First-principles data

r²SCANh gives gamma-InSe (R3m, No. 160) an energy of formation of -0.72 eV per atom. Experiment gives it a formation enthalpy of -118 kJ/mol (rhombohedral, 298 K).